Calculated properties

compound & symmetry & system & theory & elastic strain energy [meV per atom] & tension-positive uniaxial stress [GPa] \\
\hline
Al₂Ru & I4/mmm, No. 139 & under uniaxial strain of -2.25% in the [110] direction, other dimensions fixed & hybrid DFT (HSE06) & 8.577 & -9.213 \\